Sc2AlSi2 (C2/m) | r²SCAN | L* (CIELAB colour): 77 | CIELAB a*: 0.00 | yellowness (b*): 1 | metric chroma C*_ab: 1
cubic PaAs (Fm-3m, No. 225) | r²SCAN | L* (CIELAB colour): 59 | CIELAB a*: 4 | yellowness (b*): -16 | metric chroma C*_ab: 17
Ti3PtAl2C (Fd-3m) | r²SCAN | L* (CIELAB colour): 75 | CIELAB a*: 3 | yellowness (b*): 6 | metric chroma C*_ab: 7
monoclinic Sr2Pd2Pt (C2/c, No. 15) | r²SCAN | L* (CIELAB colour): 73 | CIELAB a*: 1 | yellowness (b*): 0.00 | metric chroma C*_ab: 1
monoclinic SrMg9Ag3 (C2/m, No. 12) | r²SCAN | L* (CIELAB colour): 90 | CIELAB a*: 0.00 | yellowness (b*): 2 | metric chroma C*_ab: 2
trigonal YbMn2As2 (P-3m1, No. 164) | r²SCAN | L* (CIELAB colour): 67 | CIELAB a*: -2 | yellowness (b*): 0.00 | metric chroma C*_ab: 2
hexagonal ScNiSn (P-62m, No. 189) | r²SCAN | L* (CIELAB colour): 76 | CIELAB a*: -1 | yellowness (b*): 1 | metric chroma C*_ab: 1
Y5PS4 (I4/m) | r²SCAN | L* (CIELAB colour): 78 | CIELAB a*: 9 | yellowness (b*): 76 | metric chroma C*_ab: 76
tetragonal Ni8Ga (I4/mmm, No. 139) | r²SCAN | L* (CIELAB colour): 85 | CIELAB a*: -1 | yellowness (b*): 4 | metric chroma C*_ab: 4
B2 CoAl (Pm-3m) | r²SCAN | L* (CIELAB colour): 76 | CIELAB a*: -1 | yellowness (b*): 9 | metric chroma C*_ab: 9
orthorhombic Mg6Ni2Ag (Immm, No. 71) | r²SCAN | L* (CIELAB colour): 86 | CIELAB a*: 1 | yellowness (b*): -1 | metric chroma C*_ab: 2
Ca5Al2Sn5 (C2/m) | r²SCAN | L* (CIELAB colour): 79 | CIELAB a*: -1 | yellowness (b*): -2 | metric chroma C*_ab: 2
tetragonal Mg4Rh5Zn (P4/mmm, No. 123) | r²SCAN | L* (CIELAB colour): 76 | CIELAB a*: 2 | yellowness (b*): 0.00 | metric chroma C*_ab: 2
tetragonal Cu4Zn8In (I4/mmm, No. 139) | r²SCAN | L* (CIELAB colour): 92 | CIELAB a*: 1 | yellowness (b*): 0.00 | metric chroma C*_ab: 1
orthorhombic Pd5Te (Cmmm, No. 65) | r²SCAN | L* (CIELAB colour): 83 | CIELAB a*: 0.00 | yellowness (b*): 4 | metric chroma C*_ab: 4
hexagonal ZnTi4N2S (P-6m2, No. 187) | r²SCAN | L* (CIELAB colour): 78 | CIELAB a*: -2 | yellowness (b*): 2 | metric chroma C*_ab: 3